DFT results

Q: What does LAK on r2SCAN geometries give for a Zn atom (bonded to 4 O; 2.68 Å from the defect) at an O vacancy holding two H (charge +2; as one H on metal and a hydroxyl; the missing O was bonded to 2 In and 1 Zn; nearest metals In at 2.1 Å, In at 2.1 Å, Zn at 2.6 Å, Zn at 3.6 Å and Zn at 3.6 Å) in a-InGaZnO4 (low density, 5.53 g/cc) (remark: such values missed their lab check; a learned potential made the glass)?
A: The QCC C_Q for Zn-67 is 27.4 MHz.